DFT results

Within a learned potential, quasi-harmonic to first order, on a structure that the potential relaxed and DFT didn't, orthorhombic Co$_2$Fe$_3$B$_4$ (space group Immm, #71) is found to have a thermal expansion coefficient along the c axis at room temperature from a machine-learned potential of 14.2 10⁻⁶/K.
tetragonal Nb$_2$TiGe$_2$ (space group P4/mbm, #127) was studied in a learned potential, quasi-harmonic to first order, on a structure that the potential relaxed and DFT didn't, where its thermal expansion coefficient along the c axis at room temperature from a machine-learned potential equals 7.0 10⁻⁶/K.